First-principles data

Pb3S2I2 (space group R-3m) by rev-vdW-DF2 -> density 6.85 g/cm³, energy above competing phases 13 meV/atom
Tc2Al3 (space group #164) by r2SCAN -> density 5.58 g/cm³, energy above competing phases 331 meV/atom, cohesive energy 4.84 eV/atom, states at Fermi level 0.79 per eV per atom [measured: density = 6.022 g/cm³ (X-ray)]
CuAu3S2 (space group #12) by r2SCAN -> volume 23 Å³ per atom
high-cristobalite aluminum phosphate by PBE -> density 1.88 g/cm³, energy above competing phases 16 meV/atom, cohesive energy 5.85 eV/atom [measured: AlPO4 (phase not stated): density = 2618 kg/m³ (single crystal)]
Fe2V3O8 (space group #36) by r2SCAN+U+rVV10 -> largest atomic moment 3.97 μB, magnetisation 0.00 T, lead of parallel spins over the best other order -42 meV per magnetic atom
NaLi2BeAlS4 (space group #4) by r2SCANh -> theoretical least direct gap 5.25 eV, density 1.92 g/cm³, energy above competing phases 37 meV/atom
LaPt4Si (space group P6/mmm) by r2SCAN -> volume 18 Å³ per atom
Mn2CoNi (space group Fm-3m) by r2SCAN -> shear modulus 109 GPa, Young's modulus 274 GPa
TlCoCl3 (space group R-3c) by r2SCAN+U -> volume 24 Å³ per atom
Li5CdSnBi (space group #160) by PBE -> formation energy -0.4 eV per atom
Ba2Mn3As2O2 (space group #139) by r2SCAN -> net magnetic moment 0.0 μB per atom
Cs3FeBr5 (space group I4/mcm) by PBE -> formation energy -1.4 eV per atom
K3B6O10Br (space group #160) by PBE -> formation energy -2.4 eV per atom
arsenic oxytrifluoride (AsOF3) (space group #44) by r2SCAN+D4 -> volume 15 Å³ per atom
titanium dioxide (TiO2) (space group #62) by PBE -> net magnetic moment 0.0 μB per atom
Mn3PtBe (space group #107) by r2SCAN -> density 9.16 g/cm³, cohesive energy 4.12 eV/atom, states at Fermi level 0.38 per eV per atom
MnFeAl2 (space group #139) by r2SCAN -> density 5.12 g/cm³, cohesive energy 4.06 eV/atom, states at Fermi level 0.479 per eV per atom
cobalt tantalate (CoTa2O6) (space group #136) by PBE -> net magnetic moment 0.0 μB per atom
Rb2Pt3Se4 (space group #69), element: Rb by PBEsol, harmonic -> lowest optical phonon at Γ (negative if imaginary) by PBEsol 48 cm⁻¹, highest phonon at Γ without the LO shift by PBEsol 237 cm⁻¹, lowest phonon among the waves that double the cell (negative if imaginary) by PBEsol 14 cm⁻¹, most imaginary phonon (negative, or 0 if there is none) by PBEsol 0 cm⁻¹, top of the phonon spectrum by PBEsol 237 cm⁻¹, mean phonon frequency by PBEsol 121 cm⁻¹
Mg(OH)2·H2O (space group #5) by r2SCAN+D3 -> energy above competing phases 28 meV/atom
ordered Mg0.5Zn0.5Pt (space group #139) by r2SCAN -> volume 15 Å³ per atom
NaSrFeRhO6 (space group R3) by r2SCAN+U -> largest atomic moment 3.84 μB, magnetisation 0.00 T, lead of parallel spins over the best other order -49 meV per magnetic atom
mercury titanate (HgTiO3) (space group #167) by PBE -> shear modulus 76 GPa, Young's modulus 201 GPa
BeB3O5F (space group #7) by r2SCAN -> formation energy -2.6 eV per atom